Calculated properties

We ran HSE06 on Sr4BiSbBr2 (P2/m) (1/1 superlattice) and found that its average distance from Sb to its 6 nearest neighbors is 3.250 Å and its average distance from Bi to its 6 nearest neighbors is 3.274 Å.
When B2 RhAl (Pm-3m) is calculated with HSEsol, the computed band-gap energy is 0.00 eV.
We ran HISS on BaBiN3 (Pm-3m) and found that its mean atomic volume is 15.9 Å3/atom.
When a freestanding sheet of SrH2S2 (bilayer, one layer rotated by 180°, H directly above S) is calculated with r²SCAN+rVV10, the ionisation energy is 5.49 eV.
We ran r²SCAN on K2ScInO4 (P-3m1) (1/1 superlattice) and found that its mean atomic volume is 14.1 Å3/atom.
We ran MACE-MPA-0 (machine-learned potential) on Pd2AlSn (P21/c) (2 + 2 superlattice) and found that its modulus of rigidity (Hill average) is 35.86 GPa, its Young's modulus E in the Hill approximation is 95.55 GPa, its polycrystalline Poisson's ratio ν (Hill average) is 0.332, its longitudinal acoustic velocity (polycrystalline average) is 4.129 km s⁻¹, its S-wave velocity of the polycrystalline material is 2.069 km s⁻¹ and its Debye characteristic temperature from elastic data is 264.8 K.
When MoAu3 (I4/mmm) is calculated with r²SCAN, the magnetic moment per atom is 0.69 μB per atom.
We ran LDA on ZrTiSe2H2Br2 (R3m) (2/2 superlattice) and found that its computed band-gap energy is 1.05 eV.
When YScN2 (P4/mmm) (1/1 superlattice) is calculated with PBEsol, the mean atomic volume is 12.8 Å3/atom.
When CrB-type NiB is calculated with PBEsol+DMFT, the largest local d moment surviving at long times in the paramagnet is 0.028 Bohr magnetons, the largest instantaneous d-shell magnetic moment is 1.054 Bohr magnetons and the mass enhancement factor is 1.164.
When Hf6Ge2N (P-31m) is calculated with HLE17, the electronic density of states near the Fermi level (within about 0.4 eV) is 0.766 states/eV per atom.
We ran vdW-DF-cx on Zr2Ir4SnSi (Amm2) (1/1 superlattice) (remark: doubtful: it includes the strain energy of another functional's geometry) and found that its formation enthalpy is -0.65 eV atom⁻¹.
When Sc6Ru4FeCo (P4/mmm) (1 + 1 superlattice) is calculated with WC (remark: doubtful), the electronic density of states near the Fermi level (within about 0.4 eV) is 0.861 states/eV per atom.
When CoPdSi2 (P2_1) is calculated with PET-OMat-S (machine-learned potential), the Debye characteristic temperature from elastic data is 389.4 K.
We ran r²SCAN on WCr5 (Cmmm) and found that its mean atomic volume is 12.1 Å3/atom.
We ran PET-MAD-S 1.6 (machine-learned potential) on Ca2LiCdGa6 (P-4m2) (1/1 superlattice) and found that its modulus of rigidity (Hill average) is 34.06 GPa, its Young's modulus E in the Hill approximation is 84.09 GPa, its polycrystalline Poisson's ratio ν (Hill average) is 0.234, its longitudinal acoustic velocity (polycrystalline average) is 4.386 km s⁻¹, its S-wave velocity of the polycrystalline material is 2.583 km s⁻¹ and its Debye characteristic temperature from elastic data is 313.4 K.